MnMgAs (space group P4/nmm, tetragonal) by DFT-r2SCAN => states at the Fermi level per eV per atom of its element (Mn 3d) 0.91, states at the Fermi level per eV per atom of its element (As 4s) 0.019, states at the Fermi level per eV per atom of its element (As 4p) 0.12
SrPb4S5 (space group Immm) by DFT-HSE06 => calculated band gap 1.4 eV